Computed values

At the LDA level, an ultrathin sheet of GeSb₂S₄ (2L, θ = 180°, S atop S) (remark: doubtful) shows a workfunction of 6.23 eV. According to r2SCAN+rVV10, a sheet of SnS2 (two layers, parallel, S over S) has a valence band maximum below the vacuum level of 7.05 eV. At the r2SCAN level, NbMo₃ (space group No. 166) shows a density of states N(E) averaged over approximately EF ± 0.4 eV of 0.499 states/eV per atom. According to WC, InBN2 (space group P3m1) has a me* of 0.18 m0. According to PET-OMAD-S (machine-learned potential), inverse perovskite Ti₃InC has an atomic volume of 14.8 A^3/atom. At the PET-MAD-S 1.6+D3(BJ) (machine-learned potential) level, Sc2In2AlGaN6 (space group Pmm2) (1 + 1 superlattice) shows a formation energy from the elements of -0.99 eV atom⁻¹. At the PBE level, NiIr (space group No. 47) (superlattice with 3/3 periodicity) shows a formation energy from the elements of 0.03 eV atom⁻¹. According to PET-OMAD-S+D3(BJ) (machine-learned potential), an ultrathin sheet of InTe (two monolayers in the same orientation, tellurium above tellurium) has an interlayer binding energy of the bilayer of 0.306 J/m2.